First-principles data

Cu$_2$TeI$_5$Br (P1)
functional: HSE06+D3(BJ)
shear modulus (Hill average): 10.47 GPa
Young's modulus (Hill average): 26.77 GPa
highest zone-centre vibration of the computed cell: 193.7 cm⁻¹
energy of mixing from Cu2TeBr6 and Cu2TeI6 in the R-3 structure: 3.334 meV/atom
Poisson's ratio (Hill average): 0.278